Calculated properties

RPBE//rev-vdW-DF2 gives the reaction Sc(CH3NC(CH3)NCH2)Cp2* → ScCp2* + CH3NC(CH3)NCH2* on Al/Sc-terminated Al3Sc(111) (remark: the barrier may be far too high, as the path may not begin at the reactant's lowest pose) an activation barrier from the adsorbed reactant of 1.15 eV. optB88-vdW//rev-vdW-DF2 gives the reaction CH3C(C)OH* → CH3C(C)O* + H* on Rh(111) (remark: the same calculation in rev-vdW-DF2 missed its lab check) an activation barrier from the adsorbed reactant of 0.57 eV.